compound, symmetry, system, functional, remark, result
orthorhombic BaPdSn2, Cmcm, -, DFT-PBEsol, without LO-TO splitting, highest Γ-point phonon frequency 182 cm-1
WInO4, Cmmm, +2% uniaxial strain along [010], DFT-r2SCAN, -, unit cell dimension a 6.788 Å; unit-cell edge length b 7.147 Å; c lattice constant 3.033 Å; mass per unit volume 8.184 g/cm^3; mean nearest-neighbour (NN) spacing 1.986 Å; shortest bond length from W to its first coordination sphere 1.901 Å
monoclinic NiAu2, C2/m, -, DFT-PBEsol, -, shortest bond length from Ni to its first coordination sphere 2.439 Å; longest center-to-vertex distance in the Ni coordination polyhedron 2.828 Å
rhombohedral NaFeBi2O6, R3, -, PET-OMat-S (machine-learned potential), -, G_VRH 46.20 GPa; Hill Young's modulus EH 119.8 GPa; single-crystal elastic constant C11 181.1 GPa; single-crystal elastic constant C12 87.68 GPa; single-crystal elastic constant C13 61.50 GPa; single-crystal elastic constant C33 123.3 GPa
AuBiTe, C2/c, +0.8% biaxial strain in the (001) plane, PET-MAD-S 1.6+D3(BJ) (machine-learned potential), doubtful: it relaxed to a cell whose proportions differ from the given one's by over 8%, average volume per atom 27.7 Å³ per atom
orthorhombic Li2SiTe3, Imm2, -, DFT-PBEsol, without LO-TO splitting, highest Γ-point phonon frequency 392 cm-1
Li2YScTe4, P2/m, -, DFT-PBEsol, -, polycrystalline transverse sound velocity 2.128 km s⁻¹; Debye characteristic temperature from elastic data 236.6 K
trigonal WPdTe3Se, P3m1, -, PET-OMAD-S (machine-learned potential), without LO-TO splitting, highest Γ-point phonon frequency 216 cm-1
tetragonal MgCdRh8Zn4Si2, I4/mmm, -, WC, -, N(E) within ~0.4 eV of EF 0.349 states/eV per atom
IrNi2Sn, P4/mmm, -, DFT-PBEsol, -, mass per unit volume 13.17 g/cm^3; mean nearest-neighbour (NN) spacing 2.665 Å; unit cell dimension a 3.805 Å; c lattice constant 3.731 Å; mean bond length between the Ir site and its 12 nearest neighbours 2.673 Å
orthorhombic GaAlPSb, Pmc2_1, -, SG4, -, polycrystalline transverse sound velocity 2.862 km s⁻¹; Debye characteristic temperature from elastic data 328.7 K
tetragonal Nb5Mn4Ru, P4/mmm, +2% equibiaxial strain in (001), DFT-r2SCAN, doubtful, strain energy Es 17.08 meV atom⁻¹
orthorhombic LaPdSi2, Cmcm, -, DFT-HSE06, without LO-TO splitting, highest Γ-point phonon frequency 337 cm-1
cubic LiLuNiPb, F-43m, +0.5% equibiaxial strain in (001), rev-vdW-DF2, doubtful: the gap is so narrow that the bands may be inverted, harmonic mean of the directional hole effective masses 0.223 mₑ
monoclinic La6HfSc2, C2/m, "C2/m chemical order, 67% hetero-pairs", DFT-PBEsol, -, mass per unit volume 6.871 g/cm^3; mean nearest-neighbour (NN) spacing 3.389 Å; unit cell dimension a 11.56 Å; unit-cell edge length b 10.33 Å; c lattice constant 9.856 Å; lattice angle β of the conventional cell 115.3 °
Rh2Co, C2/m, -, DFT-r2SCAN, -, total magnetic moment per atom 1.10 μB/atom
monoclinic N, P2_1, P = 4 GPa, r2SCAN+D3(BJ), -, G_VRH 4.58 GPa; Hill Young's modulus EH 12.90 GPa; ν_VRH 0.408
Rb2KRuF6, Fm-3m, -, DFT-r2SCAN, -, spin polarisation in the vicinity of the Fermi level -100 %; largest local spin magnetic moment μ_spin 0.832 μB
delta-Ni5Ga3, -, -, DFT-HSE06, -, E_f -0.40 eV per atom
tetragonal Ti6CoAu, I4/mmm, -, SevenNet-l3i5 (machine-learned potential), doubtful: it relaxed to a cell whose proportions differ from the given one's by over 8%, average volume per atom 16.1 Å³ per atom
monoclinic C2H6Zn, P2_1/c, P = 2 GPa, HSE06+D3, without LO-TO splitting, highest Γ-point phonon frequency 3146 cm-1
monoclinic W4Se5S3, Cm, -, HSEsol, -, "theoretical direct gap Eg,dir 1.879 eV"
YWO4, Cmmm, -, DFT-PBEsol, -, Debye characteristic temperature from elastic data 446.9 K
tetragonal BaCaTe2, P4/mmm, keeping the BaSrTe2 lattice, PET-OMAD-S (machine-learned potential), -, bulk modulus B0 26 GPa